compound & space group & functional & remark & ω$_{max}$(Γ) [cm^-1] \\
\hline
Hg$_4$ZnS$_4$Te & Imm2 & PET-MAD-S 1.6 (machine-learned potential) & without LO-TO splitting & 271 \\